First-principles data

substitutional F on the O site in amorphous Ga-Zn-O (Ga:Zn = 1:1) (O site, d(Ga–O) = 1.83, 1.84 Å and d(Zn–O) = 1.98 Å in the defect-free cell) was studied in r2SCAN (remark: a learned potential made the glass; not checked against measurements; one site in one model; includes a lasting rearrangement of the glass), where its Fermi level, counted upwards from the conduction band minimum, at which the ion takes two electrons and parts into a neutral O vacancy and a distant ion (charge +1) equals 0.20 eV. Within HISS, substitutional F on the O site in amorphous Ga-Zn-O (Ga:Zn = 1:2) (O site originally coordinated by Ga (1.92 Å) and three Zn (1.96, 1.99 and 2.09 Å)) (remark: a learned potential made the glass; not checked against measurements; one site in one model; includes a lasting rearrangement of the glass) is found to have a Fermi level, counted upwards from the conduction band minimum, at which the ion takes two electrons and parts into a neutral O vacancy and a distant ion (charge +1) of -0.31 eV. Cl occupying the oxygen site in a-InGaZnO4 cooled from the melt at 3 K/ps (O position, pre-defect bond distances (Å): 2.02 (Zn), 2.07 (In), 2.10 (Zn), 2.12 (In)) was studied in DD-PBE0 (remark: a learned potential made the glass; not checked against measurements; one site in one model; includes a lasting rearrangement of the glass), where its Fermi level, counted upwards from the conduction band minimum, at which the ion takes two electrons and parts into a neutral O vacancy and a distant ion (charge +1) equals -0.02 eV. Within HSE06, a substitutional fluorine impurity (F_O) in amorphous In-Ga-Zn-O of composition In:Ga:Zn = 2:1:1 (at the oxygen site bound to zinc at 1.99 and 2.02 Å and to indium at 2.15 and 2.17 Å prior to defect formation) (remark: a learned potential made the glass; not checked against measurements; one site in one model) is found to have a Fermi level, counted upwards from the conduction band minimum, at which the ion takes two electrons and parts into a neutral O vacancy and a distant ion (charge +1) of 0.73 eV. substitutional Cl on the O site in amorphous In-Ga-O (In:Ga = 1:1) (oxygen position formerly bound to one gallium (1.83 Å) and two indium atoms (2.09, 2.10 Å)) was studied in DD-PBE0 (remark: a learned potential made the glass; not checked against measurements; one site in one model; includes a lasting rearrangement of the glass), where its Fermi level, counted upwards from the conduction band minimum, at which the ion takes two electrons and parts into a neutral O vacancy and a distant ion (charge +1) equals 0.45 eV. substitutional Cl on the O site in amorphous In-Zn-O (In:Zn = 2:1) (at the oxygen site bound to zinc at 1.96 and 2.04 Å and to indium at 2.13 and 2.20 Å prior to defect formation) was studied in DD-PBE0 (remark: a learned potential made the glass; not checked against measurements; one site in one model), where its Fermi level, counted upwards from the conduction band minimum, at which the ion takes two electrons and parts into a neutral O vacancy and a distant ion (charge +1) equals 0.58 eV. Within HISS, a substitutional chlorine impurity (Cl_O) in amorphous In-Ga-Zn-O of composition In:Ga:Zn = 1:3:6 (O site, d(Ga–O) = 1.82, 1.83 Å and d(Zn–O) = 1.98 Å in the defect-free cell) (remark: a learned potential made the glass; not checked against measurements; one site in one model; includes a lasting rearrangement of the glass) is found to have a Fermi level, counted upwards from the conduction band minimum, at which the ion takes two electrons and parts into a neutral O vacancy and a distant ion (charge +1) of -0.44 eV. Within r2SCAN, Cl on O's site in amorphous In-Ga oxide (In:Ga = 1:5) (at an O site originally bonded to Ga at 1.87 Å, Ga at 1.91 Å, Ga at 1.92 Å) (remark: a learned potential made the glass; not checked against measurements; one site in one model; includes a lasting rearrangement of the glass) is found to have a Fermi level, counted upwards from the conduction band minimum, at which the ion takes two electrons and parts into a neutral O vacancy and a distant ion (charge +1) of 0.50 eV. Within HISS, substitutional F on the O site in amorphous Ga-Zn-O (Ga:Zn = 5:1) (O site, d(Ga–O) = 1.81, 1.92 Å and d(Zn–O) = 2.02 Å in the defect-free cell) (remark: a learned potential made the glass; not checked against measurements; one site in one model) is found to have a Fermi level, counted upwards from the conduction band minimum, at which the ion takes two electrons and parts into a neutral O vacancy and a distant ion (charge +1) of -0.27 eV.